Computed values

Crystal & Method & Remark & Result \\
\hline
one Ne atom on free-standing graphene with a trivacancy & transition-state theory on RPBE-D3(0) on r2SCAN+rVV10 geometries & not checked against measurements; assumes that the spin changes freely; rough, by a factor of ten or more; no tunnelling & log10 of the rate of crossing the barrier through the sheet in s⁻¹ (per opening, from the gas at 1 bar, 25 °C) -48.2; log10 of the rate of crossing the barrier through the sheet in s⁻¹ (per opening, from the gas at 1 bar, 400 °C) -18.0 \\
single Cl atom on free-standing graphene with a divacancy whose 4 edge carbons are substituted by O & transition-state theory on r2SCAN+rVV10 & not checked against measurements; bonds of the sheet break open; the atom probably desorbs more easily than it passes; rough, by a factor of ten or more; no tunnelling & log10 of the rate of crossing the barrier through the sheet in s⁻¹ (from where it lands, 25 °C) -33.4; log10 of the prefactor for crossing the barrier through the sheet in s⁻¹ (from where it lands, 25 °C) 11.9; log10 of the rate of crossing the barrier through the sheet in s⁻¹ (from where it lands, 400 °C) -8.1; log10 of the prefactor for crossing the barrier through the sheet in s⁻¹ (from where it lands, 400 °C) 11.9 \\
one Ne atom on free-standing monolayer 1H-MoS2 with a vacancy of one Mo and all its six S neighbours & transition-state theory on r2SCAN+rVV10 & not checked against measurements; the empty opening is metastable; rough, by a factor of ten or more; no tunnelling & log10 of the rate of crossing the barrier through the sheet in s⁻¹ (per opening, from the gas at 1 bar, 25 °C) 0.2; log10 of the prefactor for crossing the barrier through the sheet in s⁻¹ (per opening, from the gas at 1 bar, 25 °C) 6.6; log10 of the rate of crossing the barrier through the sheet in s⁻¹ (per opening, from the gas at 1 bar, 400 °C) 3.9; log10 of the prefactor for crossing the barrier through the sheet in s⁻¹ (per opening, from the gas at 1 bar, 400 °C) 6.8 \\